First-principles data

When ScMo2(BO3)3 (space group P-3c1, No. 165) (double counting: following, bands: r2scan, kelvin: 600) is calculated with r2SCAN+DMFT at 600 K, paramagnetic, the calculated energy gap of the paramagnetic state from dynamical mean-field theory is 2.6 eV, the max. long-lived local moment mz (DMFT, PM phase) is 2.86 Bohr magnetons and the max. local √⟨m_z²⟩ (DMFT) is 3.00 Bohr magnetons.